DD-PBE0 on HSE06 geometries gives the yttrium-tin pair (Y_Hf–Sn_Hf) in monoclinic HfO2 (P21/c) (Q = +1, S = 1, ~C1) a spin population summed over all Hf atoms of -0.06 electrons, a spin population summed over all O atoms of 2.06 electrons, a spin population summed over all Sn atoms of -0.01 electrons and a spin population summed over all Y atoms of 0.01 electrons.